Computed values

Task: estimate the HLE17 result for RbSbTe2 (space group R-3m, no. 166).
Answer: mean electron effective mass 0.20 electron masses

Task: estimate the r²SCAN result for ordered Mg0.25Cd0.5Zn0.25S (space group P3m1, no. 156).
Answer: mean electron effective mass 0.20 electron masses

Q: What does r²SCAN give for SrBe2P2 (space group P-3m1)?
A: The mean electron effective mass is 0.41 electron masses.

Q: What does LDA give for Li4NCl (space group R-3m, no. 166) ((0001) biaxial strain, ε = +0.5%)?
A: The mean electron effective mass is 0.41 electron masses.

Q: What does HSE06 give for SrLiSF (space group P4/nmm, no. 129)?
A: The mean electron effective mass is 0.53 electron masses.

Task: estimate the r²SCAN result for Hg3MoN4 (space group Pmn21, no. 31).
Answer: mean electron effective mass 1.21 electron masses

Q: What does r²SCAN give for Na3LuF6 (space group R3, no. 146)?
A: The mean electron effective mass is 0.58 electron masses.

Task: estimate the r²SCAN result for HgBe2S2Se (space group R3m).
Answer: mean electron effective mass 0.19 electron masses

Q: What does LDA give for InGaAlAs3 (space group C2221, no. 20)?
A: The mean electron effective mass is 0.04 electron masses.

Q: What does HSE06 give for PtMnS4 (space group P2/m, no. 10) (remark: not the ground state; doubtful: the gap is so narrow that the bands may be inverted)?
A: The mean electron effective mass is 0.35 electron masses.

Task: estimate the PBEsol result for GaAl2NP2 (space group Imm2, no. 44).
Answer: mean electron effective mass 0.16 electron masses

Task: estimate the r²SCAN result for GePtO4 (space group I41md, no. 109).
Answer: mean electron effective mass 0.46 electron masses

Task: estimate the optB88-vdW result for KInSe2 (space group P-3m1, no. 164).
Answer: mean electron effective mass 0.13 electron masses

Q: What does r²SCAN give for Sr2HgO3 (space group I4/mmm, no. 139)?
A: The mean electron effective mass is 0.33 electron masses.

Task: estimate the OFR2 result for CsScS2 (space group P-3m1, no. 164).
Answer: mean electron effective mass 0.56 electron masses

Task: estimate the PBEsol+D3(BJ) result for CsHgBrICl (space group P21/m, no. 11).
Answer: mean electron effective mass 0.46 electron masses